Calculated properties

| Compound | System | Functional | Remark | Result |
|---|---|---|---|---|
| amorphous Al2O3 surface bearing 7.2 OH groups per nm² | MoCl5 adsorbed on a full inhibitor layer of benzoic acid (bound by PhCOOH + OH* → C7H5O2* + H2O; 4.5 per nm²), less one molecule per cell,, slab cell with a surface area of 1.11 nm² | transition-state theory on HSE06-D3(BJ)//r2SCAN+rVV10 | not checked against measurements; one patch of a glass that a learned potential made; the slab has a lower form; with estimated vibrations | kB T² d ln k_des/dT for molecular desorption at 400 °C 0.74 eV; log10(k_des/s⁻¹) for molecular desorption at 250 °C 9.4; log10(k_des/s⁻¹) for molecular desorption at 400 °C 11.0; log10(k_des/s⁻¹) for molecular desorption at 550 °C 12.0 |
| Si0.5Ge0.5(100)-(2×1) with the dangling bond of each dimer atom saturated by one H | reaction Si-H* + Si3H8 → Si-SiH(SiH3)2* + H2, 1.22 nm² supercell, gas pressure 10 Pa | transition-state theory on HSE06-D3(BJ)//r2SCAN+rVV10 | r2SCAN+rVV10 missed its lab check on sticking probabilities; one random arrangement of the alloy; with estimated vibrations | decadic logarithm of the rate coefficient in s⁻¹ for reaction out of the adsorbed state at 250 °C -7.1 |
| pristine Cu(111) | reaction 2 PC6H6O3* → PC6H6O2* + PC6H5O3* + HO* at a full inhibitor layer of phenylphosphonic acid (bound by PhPO3H2 → PC6H6O3* + ½ H2; 4.7 per nm²), slab cell with a surface area of 1.48 nm² | transition-state theory on rev-vdW-DF2//r2SCAN+rVV10 | r2SCAN+rVV10 missed its lab check on layers' densities and losses; other bonds change too; the products may lie far above their lowest places; with estimated vibrations | log kb (base 10, backward reaction, s⁻¹) at 250 °C 9.9 |
| pristine W(110) | MoCl5 adsorbed on a full inhibitor layer of aniline (bound by aniline → C6H6N* + ½ H2; 2.7 per nm²), less one molecule per cell,, slab cell with a surface area of 1.48 nm² | transition-state theory on rev-vdW-DF2//r2SCAN+rVV10 | not checked against measurements; with estimated vibrations | kB T² d ln k_des/dT for molecular desorption at 400 °C 4.57 eV; log10(k_des/s⁻¹) for molecular desorption at 250 °C -25.4; log10(k_des/s⁻¹) for molecular desorption at 400 °C -15.6; log10(k_des/s⁻¹) for molecular desorption at 550 °C -9.3 |
| (0001) face of ruthenium with atomic oxygen adsorbed in one of every four hcp hollows (2×2 periodicity) | reaction HfCl4 → HfCl3* + Cl* at a full inhibitor layer of (dimethylamino)trimethylsilane (bound by SiMe3(NMe2) → SiC3H9* + C2H6N*; 1.1 per nm²), less one molecule per cell,, slab cell with a surface area of 1.76 nm² | r2SCAN+rVV10 | not checked against measurements | ETS relative to the separated reactants -2.43 eV; barrier height measured from the adsorbed state 0.59 eV; TS energy on the inhibited surface relative to that on the uninhibited surface, each at its best site -0.12 eV; reaction energy with the products still adsorbed, referenced to the separated reactants -2.72 eV |
| OH-terminated a-MoO3 (4.1 OH/nm²) as a model for molybdenum native oxide | reaction O-H* + Ru(tmm)(CO)3 → O-Ru(CO)3(tmm·H)* (Ru(tmm)(CO)3 = tricarbonyl(trimethylenemethane)ruthenium) at a full inhibitor layer of butylphosphonic acid (bound by BuPO3H2 + OH* → PC4H10O3* + H2O; 3.4 per nm²), less one molecule per cell,, slab cell with a surface area of 1.46 nm² | r2SCAN+rVV10 | not checked against measurements; a structure isn't fully relaxed; from a constrained structure, not a true saddle; one patch of a glass that a learned potential made; the reference layer relaxed to a lower form | barrier height measured from the adsorbed state 1.47 eV |
| pristine Mo(110) | reaction Si(NCO)4 → Si(NCO)3* + NCO* at a full inhibitor layer of butanethiol (bound by BuSH → C4H9S* + ½ H2; 5.9 per nm²), less one molecule per cell,, 1.54 nm² supercell, gas pressure 10 Pa | transition-state theory on r2SCAN+rVV10 | not checked against measurements; from a constrained structure, not a true saddle; the inhibitors move aside, over an unknown barrier; the product can fall back, so it assumes a further step that takes 1 s; the top may be a constrained point on the way into the layer; with estimated vibrations | log10 of the site-normalised net rate (s⁻¹) at 150 °C, parallel reactions not considered -11.8; log10 of the site-normalised net rate (s⁻¹) at 250 °C, parallel reactions not considered -9.9; log10 of the site-normalised net rate (s⁻¹) at 350 °C, parallel reactions not considered -9.4 |
| a-HfO2 with 6.7 F/nm² | reaction MoO2Cl2 → MoO2Cl* + Cl* at a full inhibitor layer of (dimethylamino)trimethylsilane (bound by SiMe3(NMe2) + F* → C2H6N* + SiC3H9F; 2.5 per nm²), less one molecule per cell,, slab cell with a surface area of 1.19 nm² | optB88-vdW//r2SCAN+rVV10 | not checked against measurements; one patch of a glass that a learned potential made; the slab has a lower form | ETS relative to the separated reactants -0.43 eV; barrier height measured from the adsorbed state 0.86 eV; TS energy on the inhibited surface relative to that on the uninhibited surface, each at its best site 0.33 eV; reaction energy with the products still adsorbed, referenced to the separated reactants -0.89 eV |
| amorphous SiO2 surface bearing 4.1 OH groups per nm² | reaction Mo(CO)6 → Mo(CO)5* + CO at a full inhibitor layer of octylphosphonic acid (bound by OctPO3H2 + OH* → PC8H18O3* + H2O; 4.1 per nm²), less one molecule per cell,, slab cell with a surface area of 1.45 nm² | rev-vdW-DF2//r2SCAN+rVV10 | not checked against measurements; one patch of a glass that a learned potential made; the reference layer relaxed to a lower form; the slab has a lower form | reaction energy with the products still adsorbed, referenced to the separated reactants 1.12 eV |
| hydroxylated monoclinic ZrO2(-111), with 4.5 bridging OH per nm², carrying the product of Ru(chd)(CO)3 → Ru(chd)(CO)2* + CO | reaction Ru(chd)(CO)2* + H2 → RuH(CO)2(chd·H)*, slab cell with a surface area of 1.33 nm² | rev-vdW-DF2//r2SCAN+rVV10 | not checked against measurements; other bonds change too; the adsorbed and transition states count from slightly different forms of the surface; the reference surface relaxed to a lower form; the saddle may be that of another motion | barrier height measured from the adsorbed state 0.83 eV |
| non-crystalline Si3N4 with 4.3 surface NH2 and 4.3 surface NH per square nanometer | HfCl4 adsorbed on a full inhibitor layer of phenol (bound by phenol → C6H5O* + H*; 1.7 per nm²), less one molecule per cell,, 1.16 nm² supercell, gas pressure 10 Pa | transition-state theory on HSE06-D3(BJ)//r2SCAN+rVV10 | not checked against measurements; one patch of a glass that a learned potential made; the slab has a lower form; with estimated vibrations | log10(equilibrium coverage) of the molecularly adsorbed species at 250 °C, as a fraction of sites and with reactions neglected 0.0 |
| H/O/TiN(111) with a full O layer on the next-layer N sites and an H:O ratio of 1:3, H sitting on O | reaction C6H11O* + H* → C6H12O at a full inhibitor layer of 3-hexyne (bound by hexyne + H* → C6H11*; 3.1 per nm²), slab cell with a surface area of 1.62 nm² | transition-state theory on rev-vdW-DF2//r2SCAN+rVV10 | r2SCAN+rVV10 missed its lab check on layers' densities and losses | Ea(forward, 250 °C) in the Arrhenius rate law 1.58 eV; 250 °C rate constant in the forward direction, as log10(k/s⁻¹) -2.1; log kb (base 10, backward reaction, s⁻¹) at 250 °C 11.7; Arrhenius desorption energy E_des of the gaseous product, T = 250 °C 0.70 eV; decadic logarithm of the rate constant for release of the gaseous product from the surface in s⁻¹ at 250 °C 12.0 |
| wurtzite CoO(0001) with 5.7 bridging OH per nm² (a model of cobalt's native oxide) | reaction Ru(tmm)(CO)3 → C7H5O3Ru* + H* (by C-H scission, and then H2O leaves to the gas; Ru(tmm)(CO)3 = tricarbonyl(trimethylenemethane)ruthenium) at a full inhibitor layer of butanethiol (bound by BuSH + OH* → C4H9S* + H2O; 5.7 per nm²), less one molecule per cell,, 1.40 nm² cell, gas at 10 Pa | transition-state theory on r2SCAN+rVV10 | not checked against measurements; from a constrained structure, not a true saddle; the highest top is that of the by-product's leaving; the true top may be higher; with estimated vibrations | log10 A (s⁻¹), reaction from the adsorbed state, 250 °C 12.9; decadic logarithm of the rate coefficient in s⁻¹ for reaction out of the adsorbed state at 250 °C -19.7 |
| 2×1-reconstructed Si(100) with both atoms of each dimer terminated by one H apiece | reaction Si-H* + MoO2Cl2 → Si-MoO2Cl* + HCl (with one of its O inserted into a bond of the surface), 1.18 nm² supercell, gas pressure 10 Pa | transition-state theory on rev-vdW-DF2//r2SCAN+rVV10 | this method missed its lab check on sticking probabilities; a lower, reacted state exists; a spin crossing wasn't calculated; a structure isn't fully relaxed; other bonds change too; the saddle may be that of another motion; with estimated vibrations | log10 of the site-normalised net rate (s⁻¹) at 150 °C, parallel reactions not considered -9.0; log10 of the site-normalised net rate (s⁻¹) at 250 °C, parallel reactions not considered -7.2; log10 of the site-normalised net rate (s⁻¹) at 350 °C, parallel reactions not considered -6.0; log10 of the site-normalised net rate (s⁻¹) at 450 °C, parallel reactions not considered -5.1 |
| clean distorted cubic-phase TaN(100) | reaction HfCp(OMe)3 → C8H13HfO3* + H* (by C-H scission, on the surface's metal atoms; HfCp(OMe)3 = (cyclopentadienyl)trimethoxohafnium), 1.54 nm² supercell, gas pressure 10 Pa | transition-state theory on r2SCAN+rVV10 | this method missed its lab check on sticking probabilities; a structure isn't fully relaxed; the ideal slab's distortion is peculiar to this cell; with estimated vibrations | Arrhenius Ea of the reaction from the adsorbed state at 250 °C 1.18 eV; log10 A (s⁻¹), reaction from the adsorbed state, 250 °C 12.8; decadic logarithm of the rate coefficient in s⁻¹ for reaction out of the adsorbed state at 250 °C 1.5; base-10 logarithm of the reactive sticking coefficient, 250 °C 0.0 |
| clean (001) surface of C54-TiSi2 | tricarbonyl(trimethylenemethane)ruthenium adsorbed on a full inhibitor layer of bis(dimethylamino)dimethylsilane (bound by SiMe2(NMe2)2 → SiC4H12N* + C2H6N*; 1.3 per nm²), less one molecule per cell,, slab cell with a surface area of 1.57 nm² | optB88-vdW//r2SCAN+rVV10 | not checked against measurements; includes a rearrangement of the surface; the adsorbed molecule has taken so much charge that it has all but reacted; the slab has a lower form | adsorption energy of the intact molecule, negative when bound -2.88 eV |